DFT results

| Crystal | System | Functional | Remark | Lower principal strain of the bottom electrode to fit the film (positive if tensile) [%] | Higher principal strain of the bottom electrode to fit the film (positive if tensile) [%] | Lower principal strain of the top electrode to fit the film (positive if tensile) [%] | Higher principal strain of the top electrode to fit the film (positive if tensile) [%] |
|---|---|---|---|---|---|---|---|
| a shorted capacitor of polar (Pca21) ZrO2 (001) on Ti-ended TiN(111) and under Mo(110) | 8 cation planes thick, rock-salt TiN and bcc Mo strained to fit the film, abrupt single-domain model, polarization counted from cubic fluorite | r2SCAN+rVV10 | not checked against measurements | 1.7 | 1.9 | 1.2 | 3.0 |